First-principles data

B1 lithium chloride, (110) slab, film thickness 14.6 Å
functional: RPBE
remark: doubtful: it includes the strain energy of another functional's geometry
surface energy: 0.27 J/m2